Calculated properties

InAs, interstitial aluminum atom, net charge +3 e by r²SCAN (remark: the host's gap nearly or wholly closes in this functional) → isotropic on-site force constant of Al 6.3 eV/Å²